Computed values

Q: What does r2SCAN give for an O atom (bonded to 2 In and 2 Ga; 2.93 Å from the defect) at interstitial H (charge -1; as H on metal; nearest metals In at 1.8 Å, Ga at 2.2 Å, Ga at 2.7 Å, Zn at 3.1 Å and In at 3.1 Å) in a-In–Ga–Zn–O with cation ratio In:Ga:Zn = 1:2:1 (remark: such values missed their lab check; a learned potential made the glass; usually not the lowest form at this charge)?
A: The C_Q(¹⁷O) is -2.24 MHz and the asymmetry parameter η of the electric field gradient tensor is 0.10.

Q: What does optB88-vdW//rev-vdW-DF2 give for the dissociation of adsorbed cyclo[CH(SiCl3)CHCHCHCH] into adsorbed Cp and SiCl3 on the Ni-terminated (100) surface of δ-Ni2Si (lattice parameters b < a < c) (remark: the same calculation in rev-vdW-DF2 missed its lab check)?
A: The Ea from the adsorbed reactant is 1.24 eV and the ETS relative to the gas-phase reactant is -0.95 eV.

Q: What does ωB97M-V//ωB97X-D3(BJ) give for the gas-phase dissociation SnCl2(C2H4)⁻ (in loosely held pieces) → SnCl(C2H4)⁻ + Cl (remark: not checked against measurements)?
A: The dissociation energy (T = 0 K) is 3.53 eV.

Q: What does RPBE ΔSCF on r²SCAN+rVV10 geometries give for a C atom (bonded to H and 2 O) of gaseous formic acid (HCOOH) (gas phase, single molecule)?
A: The binding energy Eb of the carbon 1s level with respect to the vacuum level on a scale anchored to one measured peak is 295.44 eV and the C 1s core-level shift with respect to C bound to 4 H atoms in gaseous CH4 is 4.59 eV.

Q: What does optB88-vdW//rev-vdW-DF2 give for the reaction Ni(iPr-amd)* → Ni* + iPr-amd* on Ni/Si-terminated NiSi(111) (iPr-amd: N,N'-diisopropylacetamidinate) (remark: the same calculation in rev-vdW-DF2 missed its lab check; DFT didn't follow the whole path)?
A: The Ea from the adsorbed reactant is 1.20 eV.

Task: estimate the LDA result for perovskite SrHfO3 with 1 Hf replaced by Sc and 1 O by F in a supercell of 8 formula units (stress-free P1 cell, most stable ordering found, pseudocubic frame with a ≤ b ≤ c) (remark: the same calculation in r2SCAN+rVV10 missed its lab check).
Answer: frequency of the a-polarised soft phonon 133 1/cm, soft-mode frequency along the b axis 203 1/cm, c-axis soft-mode frequency 218 1/cm, soft-mode fraction of the ionic dielectric constant along a 0.13, relative weight of the soft mode in the phonon part of the permittivity (E ∥ b) 0.12 and fractional soft-mode contribution to ε_ion along c 0.08

Task: estimate the r2SCAN result for H at an interstitial site in amorphous InGaZnO4 formed by cooling at 3 K/ps (H in a hydroxyl, charge state q = -1, hydroxyl O attached to Zn at 1.95 Å and to In at 2.17 Å, next O 1.66 Å from this H) (remark: a learned potential made the glass; this method's wavenumbers just missed their lab check).
Answer: harmonic vibrational frequency of the O-H stretch 3283 1/cm, O–H bond length 0.984 angstrom and QTAIM charge of H 0.60 e

Q: What does RPBE//r²SCAN+rVV10 give for the reaction Ge2H6(g) → GeH3* + GeH3* (dissociative adsorption; GeH3 goes to the Si rest atom and GeH3 to the Si adatom) at an adatom and the nearest rest atom (bare Si and bare Si) on clean Si(111)-(2×2) with adatoms (slab model with a 1.54 nm² lateral cell) (remark: r2SCAN+rVV10 missed its lab check on barriers)?
A: The barrier height referenced to the adsorbed state is 0.51 eV, the relative energy of the transition state (zero = separated reactants) is 0.73 eV, the reverse barrier height Eb,rev is 2.21 eV and the Ea,overall (largest energy increase from any state to a later one) is 0.73 eV.

Q: What does a mean-field microkinetic model on optB88-vdW//rev-vdW-DF2 (worse than guessing on published processes) give for thermal ALD of NbSi2 on Si-terminated NbSi2(10-12) from NbBr5, then Si2Cl6, then H2 (doses: 10 Pa for 2 s then 100 Pa for 10 s then 100 Pa for 10 s, with 5 s purges) (remark: this model missed its lab check; some by-products' volatility is assumed; saturation is unsure, as dense layers rebuild the surface; etching; that may be false, as this functional puts deposition too far uphill; the amount may depend on the film's assumed reach)?
A: The net areal density of Nb atoms added per cycle at 200 °C is -2.7 atoms/nm², the net areal density of Si atoms added per cycle at 200 °C is -5.4 atoms/nm², the net areal density of Nb atoms added per cycle at 300 °C is -5.0 atoms/nm², the net areal density of Si atoms added per cycle at 300 °C is -10 atoms/nm², the net areal density of Nb atoms added per cycle at 400 °C is -5.0 atoms/nm² and the net areal density of Si atoms added per cycle at 400 °C is -10 atoms/nm².

Q: What does r²SCAN+rVV10 give for monoclinic ZrO2, space group P21/c, doped with yttrium (6.25% of cation sites) and containing 1.56% compensating oxygen vacancies (lattice-matched to the polar phase's (001) plane under +1% biaxial strain, own minimum-energy orientation, cation disorder from a single Zr30Y2O63 SQS)?
A: The volume per cation is 35.60 Å³ and the σ∥ (mean in-plane stress, tensile positive) is 2.7 GPa.

Q: What does r²SCAN+rVV10 give for vacancy-compensated Be-doped wurtzite GaN (Be on 18.8% of cation sites, vacancies on 6.25% of N sites) (0 GPa, Ga39Be9N45 quasirandom supercell, single configuration, one polar domain) (remark: not checked against measurements)?
A: The piezoelectric modulus e33 is 0.76 C m⁻², the piezoelectric modulus e31 is -0.45 C m⁻², the piezoelectric modulus e15 is -0.26 C m⁻² and the effective e31 of a clamped film is -0.65 C m⁻².

Task: estimate the PBE0-D3(BJ) result for the gas-phase reaction BPh3 → BPh2 + Ph.
Answer: r(B-C), leaving ligand, reactant geometry 1.558 angstrom, total Mayer-Wiberg bond order to the leaving ligand 1.02, relaxed force constant of the dissociating bond 383 N/m, Bader charge of the leaving ligand in the reactant -0.67 e and bond snapping energy (electronic, unrelaxed fragments) 514 kJ mol⁻¹